Calculated properties

crystal & symmetry & system & functional & calculated smallest direct gap [eV] \\
\hline
Zr$_{3}$HfO$_{8}$ & P-4m2 & under biaxial strain of -4.5% in the (001) plane & HSE06@PBE & 6.401 \\